First-principles data

TASK on r²SCAN+rVV10 geometries run on MFM capacitor at V = 0 (film: Pca21 ZrO2 (001), both electrodes: Ag (111)), 8-cation-layer monodomain film, abrupt interfaces, face-centered cubic silver strained to match, cubic fluorite as the polarization reference (remark: the same calculation in r2SCAN+rVV10 missed its lab check; the electrode is strained by up to 5.3%; includes any change in the interface's bonding) finished: ΔΦ_B for electrons (P away from electrode − P toward electrode) = -0.04 eV
harmonic transition-state theory on RPBE//rev-vdW-DF2 run on reaction Al(N(CH3)2)2(Me-amd)* → Al(N(CH3)2)2* + Me-amd* on Al-terminated Ni2Al3(10-11), Me-amd: N,N'-dimethylacetamidinate (remark: the barrier may be far too high, as the path may not begin at the reactant's lowest pose; no saddle, as the path falls straight to the products) finished: base-10 logarithm of the forward reaction rate constant in s⁻¹ at 200 °C = 13.0, base-10 logarithm of the forward reaction rate constant in s⁻¹ at 300 °C = 13.1, base-10 logarithm of the forward reaction rate constant in s⁻¹ at 400 °C = 13.1, log10 of the reverse rate constant in s⁻¹ at 300 °C, per site at unit coverages = 3.8, log10 of the probability of reaction per surface impingement from the gas at 300 °C = -3.7
DD-r²SCAN run on rutile SnO2, sulfur incorporated on the oxygen sublattice (SO), total magnetic moment 0 μB for q = +6 and 1 μB for q = +5, metastable configuration at q = +5 (remark: it has rearranged away from the named sites; one charge is never the lowest (negative U); the same atoms are lower as another defect; an unsure charge correction; one vibration describes it poorly; such values missed their lab check) finished: Huang–Rhys factor S for relaxation in charge state +6 from the geometry of charge state +5 = 48, effective phonon energy at charge +6, +6/+5 configuration coordinate = 60 meV, effective phonon energy at charge +5, +6/+5 configuration coordinate = 25 meV
harmonic transition-state theory on rev-vdW-DF2 run on reaction Ti(N(CH3)2)4* + H* → Ti(N(CH3)2)3* + HN(CH3)2* on Si-terminated C54-TiSi2(111) precovered with 13.2 H per nm², 1.82 nm² of surface per periodic cell (remark: this method missed its lab check on clean surfaces' barriers; the surface itself rearranges; the layer rearranges into a lower form than its reference; the layer has a lower arrangement that the search missed; the search may have missed a lower arrangement of the layer; may include a further rebuilding of the surface; may be too fast, as any rise to the separated fragments isn't counted) finished: log10 of the forward rate constant in s⁻¹ at 200 °C, per site at unit coverages = -7.0, log10 of the forward rate constant in s⁻¹ at 300 °C, per site at unit coverages = -3.6, log10 of the forward rate constant in s⁻¹ at 400 °C, per site at unit coverages = -1.1
DD-PBE0 on HSE06 geometries run on ordered Hf0.5Zr0.5O2 in Pc, defect pair of a vacant oxygen site and gallium incorporated on the hafnium sublattice (VO–GaHf), polar orthorhombic phase, Hf and Zr in alternate (001) planes, charge 0, spin 1/2, on the O site with 2 Hf and 1 Zr at a mean 2.11 Å, about C1 symmetry, nucleus: O with 1 Ga at 2.06 Å, 2 Zr at 2.14 to 2.28 Å and 1 Hf at 2.21 Å, 2.06 Å from the atom with the most spin (remark: this charge is never the stable one) finished: isotropic hyperfine interaction with the oxygen-17 nucleus = -44.5 MHz, A_dip(¹⁷O) (A∥ = A_iso + 2A_dip) = -6.36 MHz, ¹⁷O C_Q = -1.74 MHz, spin density integrated over the atom's Voronoi cell = 0.046 electrons
r²SCAN ΔSCF on r²SCAN+rVV10 geometries run on hydroxylated wurtzite ZnO(10-10), with 3.0 terminal OH, 3.0 bridging OH and 3.0 H2O per nm², N atom (in C4H13N2Si; bonded to 2 C and Si) of the adsorbed product of the step O-H* + SiH(NMe2)3 → O-SiH(NMe2)2* + HNMe2, coverage 0.75 per nm² (remark: not checked against measurements; the product may have lower forms) finished: N 1s core-level shift relative to N bonded to 2 C and Si in gas-phase SiH(NMe2)3 = -0.50 eV, initial-state shift ΔE_init(N 1s) relative to N bonded to 2 C and Si in a free SiH(NMe2)3 molecule = 0.34 eV, final-state contribution to the N 1s core-level shift vs. N bonded to 2 C and Si in gas-phase SiH(NMe2)3 = -0.84 eV
r²SCAN on HSE06 geometries run on α-Al2O3, defect pair of hafnium incorporated on the aluminum sublattice and germanium incorporated on the aluminum sublattice (HfAl–GeAl), charge -1, spin 1/2, about C3 symmetry, nucleus: O with 3 Al at 1.81 to 1.91 Å and 1 Ge at 2.01 Å, 2.01 Å from the atom with the most spin, mean of 3 alike finished: ¹⁷O C_Q = -1.84 MHz, spin density integrated over the atom's Voronoi cell = 0.065 electrons
r²SCAN ΔSCF run on amorphous In-Ga oxide (In:Ga = 1:5), O atom (of a hydroxyl; neighbours Ga at 1.95 Å (which has 5 O), Ga at 2.18 Å (5 O); H at 0.965 Å; 0.97 Å from the defect) at interstitial H (charge -1; as a hydroxyl; nearest metals Ga at 2.6 Å, Ga at 2.7 Å, Ga at 2.8 Å, Ga at 2.9 Å and Ga at 3.0 Å) (remark: a learned potential made the glass; metals trap two of the electrons, and in HSE06 such forms are almost never as stable as charge +1; includes a lasting rearrangement of the glass; without the cell's charged background, about 0.2 eV higher per unit of positive charge) finished: O 1s chemical shift in binding energy, referenced to the average of all O sites in the defect-free film = 0.35 eV
HSE06 on r²SCAN geometries run on a-Ga-Zn-O (cation ratio Ga:Zn = 2:1), Ga atom (bonded to 4 O; 3.90 Å from the defect) at interstitial H (charge -1; as H on metal; nearest metals Ga at 1.6 Å, Zn at 2.1 Å, Zn at 2.8 Å, Ga at 2.9 Å and Zn at 3.5 Å) (remark: such values missed their lab check; a learned potential made the glass; usually not the lowest form at this charge; includes a lasting rearrangement of the glass) finished: ⁷¹Ga quadrupole coupling C_Q (eQV_zz/h) = 34.3 MHz
r²SCAN on HSE06 geometries run on monoclinic HfO2 in P21/c, Si on Hf's site next to Si on Hf's site, charge +1, spin 1/2, about C1 symmetry, nucleus: O with 3 Hf at 2.02 to 2.17 Å, 4.8 Å from the atom with the most spin (remark: the sign means little, as η is near 1) finished: ¹⁷O C_Q = -0.50 MHz
DD-PBE0 on HSE06 geometries run on diamond-cubic Ge, indium-vacancy complex (VGe–InGe), at the measured lattice, charge 0, spin 1/2, about C2h symmetry, nucleus: Ge with 3 Ge at 2.46 to 2.50 Å and 1 In at 2.87 Å, with the most spin, mean of 2 alike (remark: probably depends on the cell's size; sensitive to the k-mesh) finished: spin density integrated over the atom's Voronoi cell = 0.107 electrons
optB88-vdW//rev-vdW-DF2 run on reaction Rh(MeCp)(chd)* → Rh(chd)* + (MeCp)* on Rh(111) precovered with 7.6 O per nm², 1.57 nm² cell, chd: 1,3-cyclohexadiene (remark: the same calculation in rev-vdW-DF2 missed its lab check on clean surfaces' barriers; the layer has a lower arrangement that the search missed; the search may have missed a lower arrangement of the layer; the clean surface's value is doubtful; it binds differently on the clean surface) finished: change in transition-state energy from the clean surface, with both energies relative to the gas = 0.57 eV
r²SCAN ΔSCF on r²SCAN+rVV10 geometries run on Ni(111) (clean surface), N atom (in NH2; bonded to 2 H, and to 2 Ni of the surface; one of 2 alike) of the adsorbed product of the step N2H4 → NH2* + NH2* (N2H4 dissociates at its N-N bond), surface concentration Γ = 1.20 nm⁻² (remark: the product may have lower forms) finished: binding energy of the N 1s photoemission line (zero at the Fermi level, calibrated using one measured line) = 397.78 eV
PBEsol run on GaN, layered hexagonal, buckling suppressed by constraint, cation-site dopants Li (8.33%) and Hf (16.7%), no applied stress, one SQS realization with cell contents Ga36Hf8Li4N48 (remark: not checked against measurements) finished: lattice parameter a = 3.403 Å, c = 4.602 Å
HSE06 ΔSCF on r²SCAN+rVV10 geometries run on hydroxylated anatase TiO2(001) at a terminal OH coverage of 4.7 nm⁻², C atom (in C8H19O3Ti; bonded to O and 3 C; one of 2 alike) of the adsorbed product of the step O-Ti(OtBu)3* + H2O → O-Ti(OH)(OtBu)2* + tBuOH (earlier: Ti(OtBu)4 binds at O-H and loses OtBu as tBuOH), surface concentration Γ = 0.78 nm⁻² (remark: not checked against measurements; the real surface's full reconstruction is left out; the product may have lower forms) finished: core-level C 1s binding-energy shift (relative to C bonded to O and 3 C in gaseous Ti(OtBu)4) = 0.18 eV
RPBE//rev-vdW-DF2 run on the reaction HfHCp(NH)* → HfH(NH)* + (Cp)* on Hf/N-terminated HfN(100) (remark: the saddle has no imaginary mode on a rigid slab; a much lower path may exist; DFT didn't follow the whole path) finished: energy barrier for the surface reaction from the adsorbed initial state = 1.93 eV
DD-PBE0 on HSE06 geometries run on wurtzite GaN in P63mc, Sc on Ga's site next to a vacancy of N, charge -1, spin 1, about Cs symmetry, nucleus: Ga with 3 N at 1.99 to 2.01 Å, 2.89 Å from the atom with the most spin, mean of 2 alike (remark: the ground state is unsure) finished: ⁶⁹Ga quadrupole coupling constant = -11.7 MHz, spin density integrated over the atom's Voronoi cell = 0.265 electrons
HSE06 on r²SCAN geometries run on amorphous In-Ga-Zn oxide (In:Ga:Zn = 1:4:1), O atom (bonded to 1 In and 2 Ga; 2.76 Å from the defect) at an O vacancy holding two H (charge 0; as two H on metals; the missing O was bonded to 1 In, 1 Ga and 1 Zn; nearest metals Zn at 2.1 Å, Ga at 2.2 Å, In at 2.6 Å, Ga at 2.8 Å and Zn at 3.1 Å) (remark: such values missed their lab check; a learned potential made the glass) finished: oxygen-17 quadrupolar coupling C_Q = 5.40 MHz
optB88-vdW//rev-vdW-DF2 run on HI* → H* + I* on PF3-precovered Ir(111) (2.9 PF3/nm²), 1.03 nm² of surface per periodic cell (remark: the same calculation in rev-vdW-DF2 missed its lab check on clean surfaces' barriers; the saddle is mainly another motion than the bond's breaking) finished: energy barrier for the surface reaction from the adsorbed initial state = 0.14 eV, E_a,rev (from separately adsorbed products) = 1.70 eV
r²SCAN ΔSCF run on m-phase HfO2(001) contacted on both sides by Ti3AlC(001), Al atom (bonded to 1 O at 1.87 Å and 7 Ti at 2.74 to 3.10 Å; 3.2 Å from the defect's centre; in the electrode's outer plane) at La on Ti's site (0.5 Å outside the electrode's outer plane) in a stack (remark: atoms' shifts narrowly missed their lab check; one small model of the interface; atoms move off their sites; the stack's own moments are left out; the frozen core made Al's shifts 12% off in test molecules) finished: Al 2p XPS peak shift on the binding-energy scale, measured from the mean position inside the defect-free electrode = 0.35 eV
r²SCAN on r²SCAN+rVV10 geometries run on SiO2(101) (α-cristobalite, single SiOH: 4.9 nm⁻²), Cl atom (in Cl3HOV; bonded to V; accepting 2 H bonds from O) of the adsorbed product of the step O-H* + VOCl3 → O-VCl3(OH)*, surface concentration Γ = 0.61 nm⁻² (remark: the product may have lower forms) finished: ground-state QTAIM charge of Cl = -0.63 e, QTAIM charge of Cl in the presence of the core hole, including the hole's charge = 0.04 e, adsorbate Bader electron gain in the core-hole state (overstates charge transfer) = 0.17
r²SCAN on HSE06 geometries run on 4H-SiC, defect pair of scandium incorporated on the silicon sublattice and aluminum incorporated on the silicon sublattice (ScSi–AlSi), 4H polytype, charge -1, spin 1/2, on the hexagonal site of Si and the quasi-cubic site of Si, about Cs symmetry, nucleus: C with 4 Si at 1.87 to 1.91 Å, 2.81 Å from the atom with the most spin, mean of 2 alike finished: spin density integrated over the atom's Voronoi cell = 0.057 electrons
PBEsol on HSE06 geometries run on monoclinic ZrO2 in P21/c, La on Zr's site, charge +2, spin 3/2, about C1 symmetry, nucleus: O with 1 O at 2.10 Å and 4 Zr at 2.22 to 2.45 Å, 8.09 Å from the atom with the most spin (remark: a lower, rearranged state exists) finished: isotropic hyperfine interaction with the oxygen-17 nucleus = -17.0 MHz, A_dip(¹⁷O) (A∥ = A_iso + 2A_dip) = -20.4 MHz, ¹⁷O C_Q = -5.79 MHz, spin density integrated over the atom's Voronoi cell = 0.394 electrons
LAK on r²SCAN geometries run on GaAlAs2 (P-4m2) with S on 3.12% of the As sites (6.8×10²⁰ cm⁻³), ordered alloy, periodic array of neutral dopants, at the undoped r2SCAN lattice, no spin-orbit coupling (remark: not checked against measurements) finished: ΔE_V on doping (host-core aligned) = -0.072 eV, retained spectral weight at the valence band maximum (VBM) = 97 %, proportion of the VBM wavefunction residing on S = 1.1 %, doping-induced conduction band edge shift (aligned at the host cores) = -0.084 eV, unfolded spectral weight of the conduction band minimum = 95 %, percentage contribution of sulfur to the conduction band minimum (CBM) = 2.5 %
r²SCAN ΔSCF on r²SCAN+rVV10 geometries run on amorphous Ta2O5 with 4.7 OH per nm², surface Ta atom (bonded to 6 O; 3.8 Å below the adsorbate-free surface's top heavy atom) beside the adsorbed product of the step O-H* + O-Ta(NtBu)(NEt2)2* → (O)2Ta(NtBu)(NEt2)* + HNEt2 (earlier: Ta(NtBu)(NEt2)3 binds at O-H and loses NEt2 as HNEt2), coverage 0.79 per nm² (remark: its lab check passed, but had no case like this; one small patch, and a learned potential made the glass; the surface is metastable, as it has a lower form; the product may have lower forms; less sure for a transition metal in a compound) finished: binding energy offset of the tantalum 4f7/2 photoemission peak from the substrate's own peak = -0.06 eV, initial-state part of BE(Ta 4f7/2) − BE(substrate Ta 4f7/2) = -0.10 eV, final-state (screening) contribution to the Ta 4f7/2 binding energy shift from the substrate line = 0.04 eV
r2SCAN run on zinc-blende GaP in F-43m, Mo on Ga's site, net spin 2 μB at charge +1 and 1 μB at charge 0 (remark: such energies were too low in their lab check) finished: vertical luminescence energy for conduction-band electron capture, initial defect charge +1 = 1.02 eV, Franck-Condon photoionization energy for electron release from charge 0 = 1.19 eV, photon energy of vertical emission on hole capture at charge 0, if radiative = 0.66 eV, vertical photoionization energy for hole emission from charge state +1 = 0.82 eV
PBEsol run on polar o-Hf0.5Zr0.5O2 with 6.25% of the cations replaced by K and 4.69% of the O sites left vacant as compensation, no applied stress, one SQS realization with cell contents Hf15Zr15K2O61 (remark: not checked against measurements; a more distorted form of the stress-free polar phase is lower) finished: Hill-averaged bulk modulus = 185 GPa, arithmetic mean of the Voigt and Reuss shear moduli = 90 GPa
binary-encounter-Bethe (BEB) theory on G0W0 levels//ωB97X-D3(BJ) run on gaseous Hf(NMe2)2, name: bis(dimethylamido)hafnium (remark: not checked against measurements) finished: peak total electron-impact ionisation cross-section = 24.0 Å², position of the maximum in the electron ionisation cross-section = 66 eV
transition-state theory with Eckart tunneling on ωB97M-V//ωB97X-D3(BJ) run on gas-phase formation of SiF3OC(CH3)(O) and HF from SiF4 and CH3C(O)OH by protonolysis (remark: this method missed its lab check on rates; part of the path wasn't followed, so the barrier may be higher) finished: base-10 logarithm of the limiting high-pressure rate constant k_∞ in cm³ molecule⁻¹ s⁻¹ at 100 °C = -19.5, base-10 logarithm of the limiting high-pressure rate constant k_∞ in cm³ molecule⁻¹ s⁻¹ at 200 °C = -18.4, base-10 logarithm of the limiting high-pressure rate constant k_∞ in cm³ molecule⁻¹ s⁻¹ at 300 °C = -17.6, base-10 logarithm of the limiting high-pressure rate constant k_∞ in cm³ molecule⁻¹ s⁻¹ at 400 °C = -17.1
RPBE on rescaled rev-vdW-DF2 geometries run on O migration (inward) at IrSi(011) (Si termination), axis convention b < a < c, the least-bound O of an adlayer with θ(O) = 5.1 nm⁻² (4 per cell), other O atoms remaining on the surface, hop from the preferred site 0–2.15 Å deep to the preferred site 2.15–4.3 Å deep (remark: not checked against measurements; the layer reconstructs the surface, and other reconstructions may be lower; a whole plane shifted sideways, so it may depend on the slab's size; metastable, as a structure with another adatom moved lies lower; the saddle leads to a state with a displaced host atom; the saddle leads to a state with another adatom moved; not the effective barrier, as the route passes a lower minimum that would trap the atom) finished: energy of the saddle point relative to the starting site, without zero-point energy = 1.47 eV
HISS run on Si vacancy near the interface of a SiO2 layer on 4H-SiC(11-20), 0.7 Å from interface 1 inside the 4H-SiC, coordinated by 3 C and 1 O (remark: one site in one model; one charge is only metastable; not converged with the cell's size; the same calculation in HSE06 missed its lab check) finished: Fermi level above the 4H-SiC VBM at which charge states -3 and -4 have equal formation energy = 4.81 eV
PBEsol run on Pd at the Σ7 [-111] symmetric tilt boundary with a (321) boundary plane in bcc Mo, solute coverage of one atom per 0.93 nm² (remark: the same calculation in r2SCAN missed its lab check) finished: segregation energy at the most stable site, relative to a substitutional site in bulk Mo (negative = favorable segregation) = -1.06 eV